Computed values

We ran HSEsol on BaPt3Ge2 (space group P6/mmm) and found that its calculated bandgap energy is 0.00 eV.
When HgGeF6 (space group R-3, No. 148) is calculated with vdW-DF2, the calculated bandgap energy is 2.33 eV.
When BeCdO2 (space group I-42d) (at 12 GPa) is calculated with HSE, the calculated bandgap energy is 3.11 eV.
When Au2S (space group Pn-3m, No. 224) is calculated with GW (G0W0@PBEsol), the calculated bandgap energy is 2.84 eV.
When zinc-blende InN is calculated with PBEsol0, the calculated bandgap energy is 1.05 eV. Measurements on it find a band gap of 0.61 eV (zincblende, direct).
When Ta2TiAl9 (space group Fmmm) is calculated with MS2, the calculated bandgap energy is 0.00 eV.
When In2Ge (space group C2/m, No. 12) is calculated with LDA, the calculated bandgap energy is 0.00 eV.
We ran PBEsol+SOC on Sc3RhAl3Sn2 (space group P-62m) and found that its calculated bandgap energy is 0.00 eV.
We ran HSE on Al2NP (space group P3m1, No. 156) (at 7.5 GPa) and found that its calculated bandgap energy is 0.35 eV.
When In4BiSb2Se (space group I-42m, No. 121) is calculated with HSE, the calculated bandgap energy is 0.00 eV.
When CaIn4Bi2 (space group C2/m, No. 12) is calculated with N12, the calculated bandgap energy is 0.00 eV.
When HfS (space group I41md, No. 109) ((001) in-plane biaxial strain of -2%) is calculated with HISS, the calculated bandgap energy is 0.25 eV.
When Nb2Si (space group I4/mcm, No. 140) (cell parameters taken from Mo2Si) is calculated with r²SCAN, the calculated bandgap energy is 0.00 eV.
We ran HSE06+D3(BJ) on ICl (space group P21/c) and found that its calculated bandgap energy is 2.85 eV.
We ran PBEsol0 on KBa2BiO (space group P4/mmm, No. 123) and found that its calculated bandgap energy is 1.34 eV.
We ran HSE on Sc3SeS2 (space group Cmcm, No. 63) and found that its calculated bandgap energy is 0.00 eV.